Formula & Symmetry & System & Functional & Remark & Result \\
\hline
Sn$_2$Sb$_2$STe$_4$ & P-3m1, trigonal & Br on the Te site ($\mathrm{Br_{Te}}$) (6-fold site), site fraction 1/16 & hybrid DFT (HSE06) & - & calculated maximum gap around the Fermi energy 0.251 eV; calculated energy gap between occupied and unoccupied states 0.000 eV \\
AuAg8 & I4/mmm & (100) surface, 12.9 Å film & DFT (r2SCAN) & - & WF 4.1 eV \\
Hg$_3$Mg$_6$SeS$_5$Te$_3$ & P31m, trigonal & - & PET-OMat-S (machine-learned potential) & - & ΔH$_f$ -0.9 eV/atom \\
YSnSe$_2$O & P4/nmm, tetragonal & - & DFT (LDA) & - & density of electronic states g(E) within roughly 0.4 eV on either side of the Fermi level 0.215 states/eV per atom \\
cubic MgO$_2$ & - & Br on the Mg site ($\mathrm{Br_{Mg}}$), site fraction 1/8 & DFT (r2SCAN) & - & total spin magnetic moment of the cell 2.998 Bohr magnetons; largest single-site spin moment (m$_{max}$) 1.066 Bohr magnetons \\
CaCu$_2$S$_2$ (11-20) & P-3m1, trigonal & thickness t = 7.7 Å & DFT (LDA) & - & electron affinity (EA) 3.2 eV \\
vacancy-ordered double perovskite Rb$_2$TeI$_6$ & P4/mnc, tetragonal & neutral I vacancy ($\mathrm{V_{I}}$) (5-fold site), 36-atom cell, chemical potentials of the pure elements & PET-OMat-S (machine-learned potential) & - & E$_f$ 1.1 eV \\
Al$_4$Ir$_2$CoNi & C2/m, monoclinic & - & DFT (r2SCAN) & - & density of electronic states g(E) within roughly 0.4 eV on either side of the Fermi level 0.308 states/eV per atom \\
ZrNi$_4$Ag & F-43m, cubic & neutral Ag vacancy ($\mathrm{V_{Ag}}$), 24 atoms per supercell & hybrid DFT (HSE06) & - & density of electronic states g(E) within roughly 0.4 eV on either side of the Fermi level 0.490 states/eV per atom \\
MgLa$_7$ & Fm-3m, cubic & neutral Mg vacancy ($\mathrm{V_{Mg}}$), 32 atoms per supercell & DFT-PBEsol & - & density of electronic states g(E) within roughly 0.4 eV on either side of the Fermi level 1.413 states/eV per atom \\
La4N2O & R-3m & (11-20) surface, 3.6 Å film & DFT (r2SCAN) & - & surface energy γ 0.6 J/m2 \\
wolframite-type MgMoO$_4$ & P2/c, monoclinic & Pd on the Mo site ($\mathrm{Pd_{Mo}}$), site fraction 1/4 & r2SCAN+rVV10 & - & calculated energy gap between occupied and unoccupied states 0.821 eV \\
AgNi$_3$In & C2/m, monoclinic & - & DFT (LDA) & - & V/N 13 Å³/atom \\
Zr$_3$Pt$_3$ZnAl$_2$ & Amm2, orthorhombic & - & DFT-PBEsol & - & ΔH$_f$ -1.0 eV/atom \\
TiV2Mn & Immm & neutral Mn vacancy, 36-atom cell & DFT (r2SCAN) & - & mean outward NN displacement Δr around the defect -0.061 Å; maximum atomic displacement in the host lattice 0.078 Å \\
montebrasite (LiHAlPO₅) & - & Pb_Al (site 1 of 2), sublattice concentration 1/4 & PET-OMat-S+D3(BJ) (machine-learned potential) & - & energy of substitution 7.4 eV \\
V$_2$AuS$_4$ & Imm2, orthorhombic & - & DFT (r2SCAN) & - & V/N 19 Å³/atom \\
Mg4La2PtLi & Pm & - & hybrid DFT (HSE06) & - & calculated bandgap energy 0.0 eV \\
AlCu (010) & P2$_1$/m, monoclinic & thickness t = 10.0 Å & vdW-DF-C09 & - & surface energy γ 1.8 J/m2 \\
TiV$_2$C$_2$ (010) & Immm, orthorhombic & thickness t = 4.0 Å & HISS & - & calculated bandgap energy 0.0 eV \\
FeBi$_2$O$_6$ & P4$_2$/mnm, tetragonal & Ti on the Bi site ($\mathrm{Ti_{Bi}}$), site fraction 1/8 & AM05 & - & density of electronic states g(E) within roughly 0.4 eV on either side of the Fermi level 0.286 states/eV per atom; spin polarization P close to the Fermi level -1.13 %; total spin magnetic moment of the cell 15.91 Bohr magnetons; largest single-site spin moment (m$_{max}$) 3.763 Bohr magnetons \\
TaIr4Al5 & P4/mmm & (101) surface, 8.7 Å film & hybrid DFT (HSE06) & - & density of electronic states g(E) within roughly 0.2 eV on either side of the Fermi level 0.286 states/eV per atom \\
PtPd$_3$P & C2/m, monoclinic & Zn on the Pt site ($\mathrm{Zn_{Pt}}$), site fraction 1/6 & r2SCAN+SOC & - & density of electronic states g(E) within roughly 0.4 eV on either side of the Fermi level 0.400 states/eV per atom \\
Al$_3$PAs$_2$ & I-4m2, tetragonal & neutral interstitial H ($\mathrm{H_{i}}$), 30 atoms per supercell & AM05 & doubtful & total spin magnetic moment of the cell 0.407 Bohr magnetons; largest single-site spin moment (m$_{max}$) 0.038 Bohr magnetons \\